Calculated properties

A sheet of Bi<sub>3</sub>Sb<sub>2</sub>AsSe<sub>3</sub>Te<sub>6</sub> was studied in r2SCAN meta-GGA, where its mean nearest-neighbour distance equals 2.912 angstrom, its thickness t measured between outermost atomic centres equals 7.397 angstrom, its lattice parameter along the a axis equals 4.225 angstrom, its b equals 22.04 angstrom, its mean separation ⟨d⟩ between antimony and its 3 closest neighbors equals 2.980 angstrom and its mean separation ⟨d⟩ between arsenic and its 3 closest neighbors equals 2.625 angstrom.
The (110) surface of GeSiO4 (C2221) (10.2 Å film) was studied in DFT (PBE), where its mean nearest-neighbour distance equals 1.668 angstrom, its height difference between the highest and lowest nuclei in the film equals 6.896 angstrom and its minimum interatomic distance equals 1.631 angstrom.
The (11-20) surface of AlCu (R-3m) (6.9 Å film) was studied in DFT (PBEsol), where its mean nearest-neighbour distance equals 2.530 angstrom, its height difference between the highest and lowest nuclei in the film equals 5.637 angstrom and its minimum interatomic distance equals 2.454 angstrom.
Within DFT (PBE), CoLiO2 (11-20) (P63mc, #186) (5.7-Å-thick slab) is found to have a mean nearest-neighbour distance of 1.864 angstrom, a height difference between the highest and lowest nuclei in the film of 4.160 angstrom and a minimum interatomic distance of 1.837 angstrom.
Within DFT (PBE), a (001) slab of NaCl-type tin monotelluride (slab thickness = 9.6 Å) is found to have a mean nearest-neighbour distance of 3.099 angstrom, a height difference between the highest and lowest nuclei in the film of 6.295 angstrom and a minimum interatomic distance of 3.051 angstrom.
Within r2SCAN meta-GGA, a (11-20) slab of wurtzite magnesia (slab thickness = 16.5 Å) is found to have a mean nearest-neighbour distance of 1.949 angstrom, a height difference between the highest and lowest nuclei in the film of 14.74 angstrom and a minimum interatomic distance of 1.896 angstrom.
Within DFT (PBE), a (10-10) slab of HfSiC<sub>2</sub> (#186) (slab thickness = 11.7 Å) is found to have a mean nearest-neighbour distance of 1.932 angstrom, a height difference between the highest and lowest nuclei in the film of 10.26 angstrom and a minimum interatomic distance of 1.758 angstrom.
Within DFT (PBE), the (110) surface of HfVO4 (I41md) (9.5 Å film) is found to have a mean nearest-neighbour distance of 1.887 angstrom, a height difference between the highest and lowest nuclei in the film of 9.042 angstrom and a minimum interatomic distance of 1.730 angstrom.